DFT-PBEsol predicts that LiSbS2 in Pnma (pressure: 3 GPa) has a mean atomic volume of 20 Å³/atom.